Simulation summary

[DFT-r2SCAN] regular Hf atom (as a self-trapping site) near the interface of HfO2/nitrided SiO2 on Si(001), 0.5 Å into the amorphous SiO2 from interface 3, the second interface of SiO2 with HfO2, at a site bonded to 2 N + 3 O, Fermi level at the VBM of Si (remark: one site in one model; not checked against measurements): energy to form charge state 0 from the neutral as-built site = 0.00 eV
[DD-RSH-CAM] ZnInGaO4 (R3m, rhombohedral), K dopant on an In site: full width at half maximum of the emission band at 300 K for electron capture at charge 0 = 0.66 eV
[r2SCAN ΔSCF] amorphous In-Ga oxide (In:Ga = 1:5), O atom (neighbours Ga at 1.88 Å (which has 5 O), Ga at 1.96 Å (5 O), In at 2.19 Å (6 O), In at 2.33 Å (6 O)), defect-free, quenched sample 4 (remark: not checked against measurements; a learned potential made the glass): core-electron binding energy shift ΔCEBE of O 1s from the O mean in the defect-free film = 0.01 eV
[DFT-HSE06] Al_Hf point defect close to the interface of amorphous HfO2 on amorphous InGaZn4O7, 1.0 Å into the amorphous HfO2 from interface 1, at a site bonded to 5 O, Fermi level at the VBM of amorphous InGaZn4O7, against fcc Al and hcp Hf (remark: one site in one model; a hybrid's energy for a metal is a doubtful reference; not checked against measurements): E^f (q = 0) = 3.56 eV, E^f (q = -1) = 4.60 eV